Simulation summary

Na2NbBiO6 [R3]
functional: PBEsol
volume: 14 Å³/atom